First-principles data

Formula & Symmetry & Case & Theory & Remark & Smallest-magnitude principal component of the indium-115 hyperfine interaction [MHz] & ¹¹⁵In A-tensor principal component (middle in magnitude) [MHz] & A(¹¹⁵In) principal value (largest in magnitude) [MHz] \\
\hline
InGaZnO4 & P2/m, No. 10 & Hf_{In}–V_{In}, Ga and Zn ordered in rows, charge -1, spin 1/2, on the In site with 6 O at a mean 2.19 Å and the In site with 6 O at a mean 2.19 Å, about C1 symmetry, nucleus: In with 6 O at 2.14 to 2.22 Å, 5.07 Å from the atom with the most spin & HSE06 hybrid DFT & the isotropic part lacks core polarization & -4.79 & -5.45 & -5.62 \\
bixbyite In2O3 & Ia-3, No. 206 & point defect Mg_{In}, charge +1, spin 1, on the In site with 6 O at a mean 2.19 Å, about C1 symmetry, nucleus: In with 5 O at 2.08 to 2.20 Å, 2.53 Å from the atom with the most spin & HSE06 hybrid DFT & a lower, rearranged state exists; the isotropic part lacks core polarization & -129 & -132 & -134 \\
zinc-blende InP & F-43m & vacancy of In, charge -1, spin 1, about C2v symmetry, nucleus: In with 4 P at 2.55 to 2.57 Å, 2.56 Å from the atom with the most spin, mean of 6 alike & HSE06 hybrid DFT & a lower, rearranged state exists; the ground state is unsure; the isotropic part lacks core polarization & -47.0 & -49.9 & -52.5 \\
α-Al2O3 & R-3c & In on Al's site, charge -1, spin 1/2, about C3 symmetry, nucleus: In with 6 O at 2.10 to 2.34 Å, part of the defect and with the most spin & HSE06 hybrid DFT & this charge is never the stable one; the isotropic part lacks core polarization & 11058 & 11058 & 11150 \\
Si & - & point defect In_{Si}, charge 0, spin 1/2, about Cs symmetry, nucleus: In with 4 Si at 2.52 to 2.60 Å, part of the defect, 2.6 Å from the atom with the most spin & HSE06 hybrid DFT & the cell is far too small for this state; the isotropic part lacks core polarization & 1.29 & -149 & -149 \\
ZnO & - & In_{Zn}–V_{Zn}, charge +1, spin 1, about Cs symmetry, nucleus: In with 4 O at 1.99 to 2.14 Å, part of the defect, 4.57 Å from the atom with the most spin & HSE06 hybrid DFT & the isotropic part lacks core polarization & -5.35 & -5.70 & -5.77 \\